DFT results

the reaction TiHF3* + H* → TiF3* + H2* on Al-terminated γ-TiAl(110)
functional: rev-vdW-DF2
remark: this method missed its lab check; the saddle is only one stage's, and another may be higher; DFT didn't follow the whole path
Ea relative to separately adsorbed reactants: 1.37 eV

the reaction NiCl* + H* → Ni* + HCl* on Si-terminated NiSi2(111)
functional: rev-vdW-DF2
remark: this method missed its lab check; the path may rise further; only an estimate, as no saddle converged
Ea relative to separately adsorbed reactants: 1.24 eV

*Al(N(CH3)2)3 + *CuI → *Al(N(CH3)2)3I + *Cu over θ-CuAl2(001) (Al-terminated)
functional: rev-vdW-DF2
remark: this method missed its lab check; the saddle is only one stage's, and another may be higher; DFT didn't follow the whole path
Ea relative to separately adsorbed reactants: 1.30 eV

AlH3* + ScCl3* → AlH3Cl* + ScCl2* step on the (111) surface of Al3Sc with mixed Al/Sc termination
functional: rev-vdW-DF2
remark: this method missed its lab check; the saddle is only one stage's, and another may be higher; DFT didn't follow the whole path; the top lies below the separated reactants or products
Ea relative to separately adsorbed reactants: 0.62 eV

reaction Ru(C6H6)(chd)* + O* → Ru(chd)* + cyclo[CH(O)CHCHCHCHCH]* on Ru(10-15), chd: 1,3-cyclohexadiene
functional: optB88-vdW//rev-vdW-DF2
remark: the same calculation in rev-vdW-DF2 missed its lab check; an earlier saddle may be higher
Ea relative to separately adsorbed reactants: 2.07 eV

conversion of surface-bound MoO2F2 and AlH2 into surface-bound AlH2F and MoO2F on Mo(110)
functional: r²SCAN+rVV10//rev-vdW-DF2
remark: the same calculation in rev-vdW-DF2 missed its lab check; a lower path, on which other bonds change too, may exist
Ea relative to separately adsorbed reactants: 0.48 eV

the reaction Al(CH3)2* + CuCl* → Al(CH3)2Cl* + Cu* on Cu(111)
functional: rev-vdW-DF2
remark: this method missed its lab check; the path may rise further; a lower minimum lies just before the saddle; only an estimate, as no saddle converged; the top lies below the separated reactants or products
Ea relative to separately adsorbed reactants: -0.05 eV

Langmuir–Hinshelwood step NH3* + O* → NH2* + OH* on the Si-terminated (10-11) plane of hexagonal-phase MoSi2
functional: RPBE//rev-vdW-DF2
remark: a lower minimum lies just before the saddle
Ea relative to separately adsorbed reactants: 0.17 eV